Simulation summary

yttrium-substituted HfO2 in the ferroelectric o-phase (Pca21) with a cation doping level of 12.5%, a compensating vacancy concentration of 3.12% of O sites and sequential dopant filling of adjacent (001) cation layers, σ = 0, Hf28Y4O62 supercell; r2SCAN+rVV10 (remark: not checked against measurements; a more distorted form of the stress-free polar phase is lower); lattice constant a 5.233 Å; lattice constant b 5.067 Å; lattice constant c 5.097 Å
orthorhombic NbOsTe4 in Pmn2_1, axes labelled in order of increasing length, a to c; DFT (r2SCAN) (remark: without dispersion, so weakly bound layers or chains may lie too far apart); lattice constant a 3.788 Å; lattice constant b 12.538 Å; lattice constant c 13.769 Å
polar orthorhombic ZrO2 (space group 29) with cation-site Tm at 12.5% and compensating O vacancies on 3.12% of the O sublattice, zero pressure, one Zr28Tm4O62 SQS; DFT (LDA) (remark: not checked against measurements; the polar phase is strongly distorted); lattice constant a 5.191 Å; lattice constant b 5.059 Å; lattice constant c 5.077 Å
rutile TiO2 supercell (8 formula units) with 1 Al and 1 Ta substituting for Ti atoms, epitaxial (001) film at a biaxial strain of -2%, most stable of the arrangements tested, Cm phase, in the ideal rutile frame with a ≤ b; DFT (LDA) (remark: not checked against measurements); lattice constant a 4.460 Å; lattice constant b 4.460 Å; lattice constant c 2.970 Å; volume per formula unit 29.53 Å³; largest deviation of a cell angle from 90° 0.3 degrees
zb-Al0.83Sc0.17N:Ga with Ga on 33.3% of cation sites, zero pressure, one Al24Ga16Sc8N48 SQS; DFT (LDA); lattice constant a 4.457 Å
polar orthorhombic (Pca21) ZrO2 with uncompensated vacancies on 3.12% of the O sites, (001) film at -2% biaxial strain, Zr32O62 cell; DFT (PBEsol) (remark: not checked against measurements); lattice constant a 5.149 Å; lattice constant b 4.951 Å; lattice constant c 5.125 Å
Gd,Ga-codoped polar orthorhombic (Pca2_1) ZrO2 with Gd on 6.25% and Ga on 6.25% of the cation sites and compensating vacancies on 3.12% of the O sites, zero pressure, one Zr28Gd2Ga2O62 SQS; hybrid DFT (HSE06) (remark: not checked against measurements); lattice constant a 5.277 Å; lattice constant b 5.080 Å; lattice constant c 5.113 Å
wurtzite AlN with Ca on 8.33% of the cation sites and Hf on 8.33% of the cation sites, stress-free, one quasi-random Al40Ca4Hf4N48 cell; hybrid DFT (HSE06) (remark: not checked against measurements); lattice constant a 3.206 Å; lattice constant c 5.040 Å
rs-Al0.75Sc0.25N with 8.33 cation% B, zero pressure, one Al32Sc12B4N48 SQS; r2SCAN+rVV10 (remark: not checked against measurements); lattice constant a 4.181 Å
polar Pca2₁ phase of HfO2 with 6.25 cat.% Ce, film orientation (111), -1% biaxial strain, Hf30Ce2O64 simulation cell, one quasi-random structure; DFT (r2SCAN) (remark: not checked against measurements); lattice constant a 5.240 Å; lattice constant b 5.044 Å; lattice constant c 5.078 Å
Li+Zr co-substituted GaN in the zinc blende structure (cation site fractions: Li 4.17%, Zr 8.33%), zero pressure, one Ga42Zr4Li2N48 SQS; DFT (LDA) (remark: not checked against measurements); lattice constant a 4.500 Å
AlN (wurtzite), Gd content 8.33% of cation sites, zero pressure, one Al44Gd4N48 SQS; DFT (r2SCAN) (remark: not checked against measurements); lattice constant a 3.173 Å; lattice constant c 5.043 Å
layered hexagonal (held flat) ZnO, clamped to the wurtzite phase's (0001) plane at +1% biaxial strain; DFT (r2SCAN) (remark: not checked against measurements); lattice constant a 3.268 Å; lattice constant c 4.794 Å
polar orthorhombic (Pca21) Hf0.5Zr0.5O2 with Ge on 9.38% of the cation sites, stress-free, one quasi-random Zr15Hf14Ge3O64 cell; DFT (PBEsol) (remark: not checked against measurements); lattice constant a 5.278 Å; lattice constant b 4.997 Å; lattice constant c 5.043 Å
(Mg, Zr) co-doped layered hexagonal AlN with 16.7% Mg and 16.7% Zr on the cation sites, layers held flat, zero pressure, one Al32Mg8Zr8N48 SQS; DFT (PBEsol) (remark: not checked against measurements); lattice constant a 3.425 Å; lattice constant c 4.294 Å
Hf0.5Zr0.5O2 in space group Pca2₁ (No. 29), film orientation (101), +2% biaxial strain, Hf16Zr16O64 simulation cell, one quasi-random structure; DFT (r2SCAN) (remark: not checked against measurements); lattice constant a 5.278 Å; lattice constant b 5.152 Å; lattice constant c 5.084 Å